Calculated properties

Formula  Space group  Case  Method  Net spin on the atom (in its Voronoi cell) [electrons]
monoclinic HfO2  P21/c  La on Hf's site next to interstitial Cu, charge +1, spin 1/2, about C1 symmetry, nucleus: Cu with 4 O at 1.91 to 1.92 Å and 2 Hf at 2.56 Å, part of the defect and with the most spin  DD-PBE0 on HSE06 geometries  0.618